Computed values

Compound	Space group	System	Theory	Remark	Result
perovskite (SrTiO$_{3}$)_8 containing 1 substitutional Cd at Sr positions	-	stress-free, space group C2, pseudocubic axes a ≤ b ≤ c	PBEsol on r²SCAN+rVV10 geometries	this method missed its lab check	electronic contribution to the permittivity along a 6.27; ε$_{∞}$ (E ∥ b) 6.27; ε^∞_cc 6.52
amorphous HfAl2O5	-	reaction Hf-O + HF → Hf-F + H-O of one molecule with one Hf-O bond, lowest found in a search over such bonds	PBE0-D3(BJ) on r²SCAN+rVV10 geometries	the same calculation in r2SCAN+rVV10 missed its lab check on reaction energies; a learned potential made the glass; the search is unsure in glasses with a metal; the attacked bond doesn't fully break	reaction energy relative to the gas-phase molecule and the pristine glass (negative = exothermic) -1.33 eV
hydroxylated bixbyite In$_{2}$O$_{3}$(111) surface bearing 3.4 bridging OH/nm², after 0.6 OH/nm² were substituted by Br	-	lateral cell area of 1.78 nm²	r²SCAN+rVV10	from a provisional projection	initial-state average ICOHP of the back bonds to O left unbroken, for surface In that gains 1 added Br neighbours -3.42 eV; ⟨ICOHP⟩ of intact In–O backbonds, after modification, surface In with 1 added Br -3.52 eV
W(CO)$_{6}$ on the 0.25 ML hcp-O (2×2) precovered Ru(0001) surface	-	coverage 0.99 per nm², reacted: split into WC5O5 (on Ru) and CO (on Ru), 1 W-C bond opened	rev-vdW-DF2	not checked against measurements; other products may be lower	reactive adsorption energy relative to the gas-phase molecule (negative = exothermic) -2.90 eV
LaSi$_{2}$ (lanthanum disilicide)	I4$_{1}$/amd, #141	La self-interstitial (La$_\text{i}$)	r²SCAN + dilute-defect thermodynamics	not checked against measurements; may not be converged with the cell's size	effective E$_{f}$ of the defect in stoichiometric material at low T 7.37 eV
β-Si3N4(0001) with 6.0 NH2 and 6.0 NH per nm²	-	band of the symmetric C-H stretch of CH2 bonded to C and Si (one mode per cell) at the reacting site after the step N-H* + Si(nPr)Cl3 → N-Si(nPr)Cl2* + HCl, 1.5 nm² cell	r²SCAN+rVV10	the product may have lower forms	mean internuclear distance r of the bonds taking part in the stretch 1.099 Å; axial component of the bond's Cartesian interatomic force constant 28.6 eV/Å²
Cl/Si(100)-(2×1) (1 ML, one Cl per dimer atom)	-	C atom (in C4H10Ga; bonded to 3 H and C; one of 2 alike) of reacted GaEt3 (split into C4H10ClGa (with Cl from the slab, with no bond to the surface) and C2H5 (on Si)), surface coverage 0.85 nm⁻²	r²SCAN on r²SCAN+rVV10 geometries	other products may be lower	Bader charge on C in the ground state 0.01 e; QTAIM charge of C in the presence of the core hole, including the hole's charge -1.12 e; Bader electron gain ΔN of the adsorbate in response to core ionization (overestimates the transferred charge) 0.11; initial-state ΔBE(C 1s) range across like atoms (max − min) 0.08 eV
non-crystalline In–Ga–Zn oxide with [In]:[Ga]:[Zn] = 1:1:4	-	In atom (bonded to 6 O; 4.00 Å from the defect) at an O vacancy (charge +2; the missing O was bonded to 1 In and 3 Zn; nearest metals Zn at 1.9 Å, Zn at 2.1 Å, In at 2.2 Å, Zn at 2.5 Å and Zn at 3.6 Å)	LAK on r²SCAN geometries	such values missed their lab check, which had only other elements; a learned potential made the glass	¹¹⁵In NQCC (C_Q) -129 MHz